Q: What does PBEsol give for AgIn4Bi (#6)?
A: The mean density of states in a window of roughly ±0.4 eV centred on EF is 0.416 states/eV per atom.

Task: estimate the r2SCAN+D3(BJ)+SOC result for a titanium dopant on a tantalum site (TiTa) in TaAs (tantalum monoarsenide) (#109) (1 in 18) (remark: doubtful).
Answer: substitution energy E_sub -0.72 eV

Task: estimate the r²SCAN result for Mn2Fe4Co (R3m).
Answer: volume 12.6 Å^3/atom

Q: What does r²SCAN give for SrRhGa3 (I4mm)?
A: The length of lattice vector a is 4.366 Å and the lattice parameter c is 10.59 Å.

Q: What does optB88-vdW give for a Li3Ba2NbN4(001) slab (#15) (9.6 Å film)?
A: The IP is 3.29 eV.

Q: What does HISS give for the (100) surface of YFeF6 (C2/m) (5.2 Å film)?
A: The CBM depth below vacuum is 5.58 eV.

Task: estimate the r²SCAN result for Mn substituting for Al (6-fold site) in sillimanite (Al2SiO5) (Pnma) (1 in 8).
Answer: substitution energy E_sub 3.36 eV

Q: What does vdW-DF3-opt1 give for RuIrCuAl (P4mm)?
A: The mean density of states in a window of roughly ±0.2 eV centred on EF is 0.862 states/eV per atom and the mean magnitude of the group velocity on the Fermi surface is 2.764 10⁵ m/s.

Task: estimate the PBEsol result for neutral antisite vanadium on the molybdenum sublattice in V2Mo (#227) (24-atom cell, Mo-rich).
Answer: energy of formation 0.01 eV

Task: estimate the HSE06 result for a LaMnSbO6(11-20) slab (#149) (5.1 Å film).
Answer: CBM depth below vacuum 4.58 eV

Q: What does PBEsol give for purple plague (AuAl2) (Fm-3m)?
A: The mean density of states in a window of roughly ±0.4 eV centred on EF is 0.289 states/eV per atom.

Q: What does optB88-vdW give for a neutral yttrium-site vacancy (VY) in Y3Rh3In2 (#193) (32-atom cell, from the pure elements) (remark: doubtful: it includes the strain energy of another functional's geometry)?
A: The energy of formation is 3.20 eV.

Q: What does HISS give for a Sr8Ca(001) slab (#139) (8.8 Å film)?
A: The E_vac − EF is 2.58 eV.

Task: estimate the HSE06 result for a neutral nitrogen interstitial defect (N_i) in Yb5Ag3 (#69) (32-atom cell).
Answer: mean density of states in a window of roughly ±0.4 eV centred on EF 0.481 states/eV per atom

Q: What does HISS give for a monoclinic iron(III) arsenate(001) slab (11.0 Å film) (remark: not the ground state)?
A: The CBM depth below vacuum is 6.35 eV.

Q: What does PET-OMat-S (machine-learned potential) give for La2CoPdC (#123)?
A: The bulk modulus is 92 GPa.

Task: estimate the optB86b-vdW+U result for a vanadium dopant on a titanium site (site 3 of 3) in Mg2HfTi3O10 (#8) (16.7% V).
Answer: net μ_spin per cell 0.999 Bohr magnetons and largest on-site spin moment 1.012 Bohr magnetons

Task: estimate the RS-DDH result for a cobalt dopant on a manganese site (CoMn) in FrRbMnF5 (#47) (1 in 4).
Answer: calculated maximum gap around the Fermi energy 5.400 eV, calculated HOMO-LUMO energy gap ΔEHL 5.400 eV, net μ_spin per cell 0.000 Bohr magnetons and largest on-site spin moment 3.770 Bohr magnetons

Task: estimate the rMS-RPBEl result for a cobalt dopant on a copper site (Co_Cu) in Ag2CuVTe4 (#111) (1 in 4).
Answer: net μ_spin per cell 2 Bohr magnetons and largest on-site spin moment 1.820 Bohr magnetons

Q: What does SevenNet-l3i5 (machine-learned potential) give for a NaAgF2(100) slab (#12) (8.2 Å film)?
A: The specific surface energy is 0.20 J/m2.

Task: estimate the r²SCAN result for MnZnF4 (#14) (remark: not the ground state).
Answer: calculated band gap Eg 1.73 eV

Q: What does TM give for a lithium dopant on a zinc site (LiZn) in ordered Mg0.5Zn0.5O (#122) (under +0.75% of biaxial strain in the (001) plane, 25% Li)?
A: The net μ_spin per cell is 0.987 Bohr magnetons and the largest on-site spin moment is 0.128 Bohr magnetons.

Q: What does HSE06 give for neutral antisite phosphorus on the gallium sublattice (PGa) in GaPOS3 (#1) (36-atom cell, from the pure elements)?
A: The energy of formation is 3.28 eV.

Q: What does r²SCAN give for a TaCuGe(001) slab (#62) (14.7 Å film)?
A: The specific surface energy is 2.05 J/m2.

Task: estimate the r2SCAN+SOC result for a tin dopant on an iridium site (SnIr) (next to 3 Ir and 7 Si) in Ir4Si5 (#11) (1 in 16) (remark: doubtful: it includes the strain energy of another functional's geometry).
Answer: substitution energy E_sub 4.62 eV

Q: What does HSE06 give for a Fe4Pt2Pd3(100) slab (#12) (16.0 Å film)?
A: The E_vac − EF is 4.22 eV.

Q: What does MACE-MPA-0 (machine-learned potential) give for a neutral sulfur-site vacancy (VS) (site 1 of 3) in Ho3CuSiS7 (#173) (24-atom cell, from the pure elements)?
A: The energy of formation is 2.82 eV.

Task: estimate the r²SCAN result for a (110) film of CaScZnGa (about 7 Å thick, with La for the outermost Ca).
Answer: E_vac − EF 3.13 eV

Task: estimate the HSE06 result for neutral antisite indium on the titanium sublattice (InTi) in Hf2Ti4In2C (#139) (36-atom cell, from the pure elements) (remark: doubtful: it includes the strain energy of another functional's geometry).
Answer: energy of formation 1.18 eV

Task: estimate the SG4 result for a neutral platinum interstitial (Pt_i) in Y2Pt4CuGe3 (#115) (30-atom cell, from the pure elements) (remark: doubtful: it includes the strain energy of another functional's geometry).
Answer: energy of formation 0.77 eV

Q: What does optPBE-vdW give for the (100) surface plane of PuOBr (plutonium(III) oxybromide) (#129) (4.0 Å film) (remark: doubtful: it includes the strain energy of another functional's geometry)?
A: The specific surface energy is 0.52 J/m2.

Task: estimate the HISS result for an Al3AsSb2(100) slab (#119) (10.6 Å film).
Answer: calculated band gap Eg 1.28 eV